DFT-r2SCAN run on AgBC4N4 (space group P-43m), Zn substituting for Ag, 14.3% Zn finished: a = 5.689 angstrom, average distance from the dopant site to its 4 nearest neighbors = 1.947 angstrom, ΔV/V (per-atom volumes) = -2.831 %
DFT-r2SCAN run on alpha-osmium tetraphosphide finished: a = 4.709 angstrom, length of lattice vector b = 4.695 angstrom, length of lattice vector c = 7.120 angstrom